Computed values

α-AlF3(01-12) with one extra AlF3 formula unit, reaction Al* + 3 F* + 3 CF3COOH(g) → Al(CF3COO)3(g) + 3 HF(g) at the added Al atom (originally bonded to 5 F), 1.92 nm² supercell
functional: HSE06-D3(BJ)//r2SCAN+rVV10
remark: r2SCAN+rVV10 missed its lab check on which materials etch
overall ΔE per removed atom: 3.15 eV

fluorinated monoclinic ZrO2(-111), with 18.0 F per nm², reaction Zr* + 4 F* + 2 PEt3(g) → Zr vacancy + ZrF4(PEt3)2(g) at a top Zr atom (originally bonded to 6 F; already out on the surface, 6.4 Å from its lattice site), in a rebuilt form of the surface, 1.33 nm² cell
functional: rev-vdW-DF2//r2SCAN+rVV10
remark: not checked against measurements; the surface has many rebuilt forms, and lower ones may exist; the surface is metastable, as it has a lower form
overall ΔE per removed atom: 0.43 eV